fergusonite yttrium orthoniobate, sheared by +2.25% between the [100] and [010] axes by r2SCAN -> hole mass (harmonic mean over directions) 1.829 m_e, energy relative to the unstrained cell 1.128 meV/atom, shear stress 1.269 GPa
La3GeN (space group Pm-3m) by PBEsol -> volume 24.5 Å³ per atom
CoAu3Ta4 (space group P-3m1) by HSE06 -> formation energy 0.56 eV per atom
Li2Ba2AsBi (space group Pmma) by HSE06 -> volume 30.3 Å³ per atom
Pd3Al5 (space group Pmmm) by EAM (force field) (remark: doubtful: it relaxed to a cell whose proportions differ from the given one's by over 8%; without LO-TO splitting) -> highest zone-center phonon 289 cm⁻¹
Sc3MoCo4 (space group P4/mmm) by r2SCAN -> calculated band gap 0.00 eV
Zn3CdHgSeTe4 (space group Pm) by HSEsol -> calculated smallest direct gap 0.688 eV
Ca2Zn4AlSi3 (space group C222) by SG4 (remark: doubtful) -> density of states within about 0.2 eV of the Fermi level 0.215 states/eV per atom